Zr$_2$Sc$_3$C$_2$N$_2$ [R$\bar{3}$m], spin-paired calculation | DFT (r2SCAN) | formation enthalpy: -1.3 eV/atom
Zr3Ni3N [Fd-3m] | DFT (r2SCAN) | formation enthalpy: -0.8 eV/atom
YHf3N4 [P63/mmc] | DFT-PBEsol | formation enthalpy: -1.9 eV/atom
strontium zirconium selenide (SrZrSe$_3$) [Pnma] | DFT (r2SCAN) | formation enthalpy: -1.9 eV/atom